crystal  symmetry  functional  result
CoPt12In3  P4/mmm  r2SCAN  Co 3d PDOS at E_F (states/eV/Co atom) 0.62; Pt 5d PDOS at E_F (states/eV/Pt atom) 0.86; In 5s PDOS at E_F (states/eV/In atom) 0.14; In 5p PDOS at E_F (states/eV/In atom) 0.10
NdSb2  Cmce  r²SCAN+rVV10  Nd 5d PDOS at E_F (states/eV/Nd atom) 0.16; Sb 5s PDOS at E_F (states/eV/Sb atom) 0.020; Sb 5p PDOS at E_F (states/eV/Sb atom) 0.27
tetragonal PdMo₄Ti₅  P4/mmm  r2SCAN  Ti 3d PDOS at E_F (states/eV/Ti atom) 1.10; Mo 4d PDOS at E_F (states/eV/Mo atom) 1.26; Pd 4d PDOS at E_F (states/eV/Pd atom) 0.17
tetragonal Sn₄CuPd₃Ca₂  P4̄m2  r2SCAN  Ca 3d PDOS at E_F (states/eV/Ca atom) 0.36; Pd 4d PDOS at E_F (states/eV/Pd atom) 0.22; Cu 3d PDOS at E_F (states/eV/Cu atom) 0.12; Sn 5s PDOS at E_F (states/eV/Sn atom) 0.054; Sn 5p PDOS at E_F (states/eV/Sn atom) 0.50
orthorhombic GaAg₃Sr₂  Pmm2  r2SCAN  Sr 4d PDOS at E_F (states/eV/Sr atom) 0.71; Ag 4d PDOS at E_F (states/eV/Ag atom) 0.048; Ga 4s PDOS at E_F (states/eV/Ga atom) 0.048; Ga 4p PDOS at E_F (states/eV/Ga atom) 1.47
rhombohedral Ga₂Ir₇Sr₃  R3̄m  r2SCAN  Sr 4d PDOS at E_F (states/eV/Sr atom) 0.15; Ir 5d PDOS at E_F (states/eV/Ir atom) 0.53; Ga 4s PDOS at E_F (states/eV/Ga atom) 0.027; Ga 4p PDOS at E_F (states/eV/Ga atom) 0.15
Rb2Te2Se3  C2/m  r²SCAN+rVV10  Te 5s PDOS at E_F (states/eV/Te atom) 0.022; Te 5p PDOS at E_F (states/eV/Te atom) 0.67; Se 4p PDOS at E_F (states/eV/Se atom) 0.16
orthorhombic RhNi₃Y₄  Pmm2  r2SCAN  Y 4d PDOS at E_F (states/eV/Y atom) 0.70; Ni 3d PDOS at E_F (states/eV/Ni atom) 0.40; Rh 4d PDOS at E_F (states/eV/Rh atom) 0.28